Simulation summary

compound & system & method & remark & formation energy change ΔE_form at the VBM for defect charge -1 and a -1.5% hydrostatic change in cell volume [meV] & formation energy change ΔE_form at the VBM for defect charge -1 and a +1.5% hydrostatic change in cell volume [meV] & formation enthalpy change of the defect in charge state -1 with -2% equibiaxial strain in the (001) plane, Fermi energy at the valence-band edge [meV] & formation enthalpy change of the defect in charge state -1 with +2% equibiaxial strain in the (001) plane, Fermi energy at the valence-band edge [meV] & ΔE_f (q = -1, E_F = E_VBM) at -1% strain under uniaxial stress along [100] [meV] & ΔE_f (q = -1, E_F = E_VBM) at +1% strain under uniaxial stress along [100] [meV] \\
\hline
baddeleyite-type HfO2 & defect pair of Sr incorporated on the Hf sublattice and C incorporated on the O sublattice (Sr_Hf–C_O), lowest formation energy configuration for each q & DFT-HSE06 & the supercell may bias an open shell's anisotropy; not checked against measurements & 328 & -314 & 824 & -812 & 193 & -200 \\